{"compound": "YInN2", "space_group": "P21/m", "system": "+3% biaxial strain in the (010) plane, other dimensions held", "method": "HSE06@PBE", "theoretical band-gap energy [eV]": 1.02}
{"compound": "FeCo2Ni4Ag", "space_group": "No. 25", "method": "PBEsol", "average DOS within approximately ±0.2 eV of the Fermi level [states/eV per atom]": 0.957, "spin polarisation near the Fermi level [%]": -66.84, "largest single-site spin moment (m_max) [Bohr magnetons]": 2.639}